tetragonal K2NaNbSe4 [I-42m]
functional: PET-MAD-S 1.6 (machine-learned potential)
C44: 2.21 GPa
Poisson's ratio (Voigt–Reuss–Hill average): 0.352

orthorhombic Hg3STe2(010) slab [Imm2], 6.7 Å film
functional: PET-MAD-S 1.6 (machine-learned potential)
surface energy γ: 0.20 J/m2

tetragonal V3Al [P4/mmm], Ta_V center (9-fold site), 16.7% Ta
functional: DFT (r2SCAN)
a: 3.112 angstrom
c: 5.954 angstrom
average bond length at the dopant site (9 nearest neighbors): 2.700 angstrom
relative change in volume per atom: 4.860 %

orthorhombic Cs2ZrI3Cl3 [Fmm2]
functional: DFT-LDA
theoretical largest spacing between adjacent energy levels near the Fermi level: 1.860 eV
theoretical HOMO-LUMO energy gap ΔEHL: 1.860 eV

Pd7GaAs2 [I4/mmm], (100) surface, 7.9 Å film
functional: TM
density of states N(E) averaged over approximately EF ± 0.2 eV: 0.423 states/eV per atom

MoSn4S10 [C2/m], sheet, 1 layer
functional: DFT-LDA
magnetization M: 0.06 μB per atom

Pt3Au12Ag [P4/mmm], Ga substituting for Au (site 4 of 5), 1 in 24
functional: DFT (PBEsol)
density of states N(E) averaged over approximately EF ± 0.4 eV: 0.309 states/eV per atom

rhombohedral TaWMoP3 [R3], Hf_W center, 1 in 4
functional: MACE-MPA-0 (machine-learned potential)
ΔE_sub: -1.67 eV